Simulation summary

AgGaSe2 (P3m1)
functional: LDA
formation energy from the elements: -0.26 eV/atom
experiment: AgGaSe2 (I-42d): formation enthalpy = -239.4 kJ/mol, or -0.6203 eV/atom (298 K, EMF)

HfTa3CN3 (Amm2)
functional: GGA-PBEsol
formation energy from the elements: -1.19 eV/atom

ordered Mg0.5Zn0.5S (R-3m)
functional: r²SCAN
formation energy from the elements: -1.03 eV/atom

CGe7 (Pmm2)
functional: optB88-vdW
remark: doubtful: it includes the strain energy of another functional's geometry
formation energy from the elements: 0.29 eV/atom

RbOsF6 (R-3)
functional: GGA-PBEsol
formation energy from the elements: -2.17 eV/atom

ordered RbLiCdSe1.5S0.5 (C2)
functional: r2SCAN+D3(BJ)
formation energy from the elements: -1.25 eV/atom

TiCoCuIn (F-43m)
functional: LDA
formation energy from the elements: -0.20 eV/atom

CuPSe (Pmn21)
functional: revTPSS
remark: doubtful: it includes the strain energy of another functional's geometry
formation energy from the elements: 0.04 eV/atom

KCsO (P4/nmm)
functional: GGA-PBEsol
formation energy from the elements: -0.91 eV/atom

Ga2ZnGeN4 (I-4)
functional: HSE
formation energy from the elements: -0.38 eV/atom

RbLi2InBr4Cl2 (P-1)
functional: r2SCAN+D3(BJ)-ATM
formation energy from the elements: -1.76 eV/atom

CuAuAl2S4 (I-4)
functional: PET-MAD-S 1.6 (machine-learned potential)
formation energy from the elements: -0.85 eV/atom